{"compound": "Ni11O12", "space_group": "P-3m1", "method": "r²SCAN", "shear modulus [GPa]": 82, "Young's modulus [GPa]": 218}